Simulation summary

Q: What does r²SCAN give for Ca3SO5 in Imm2 (remark: doubtful: the cell and its end members may not have kept one structure)?
A: The enthalpy of mixing ΔH_mix from the Immm end members CaO2 and CaS2 is -25.11 meV per atom.